Calculated properties

CaNi2GeSi (P4/nmm); MS1; calculated band gap 0.0 eV
Sr3Al3Si2SbO14 (P321); mBJ; mean electron mass 0.73 m_e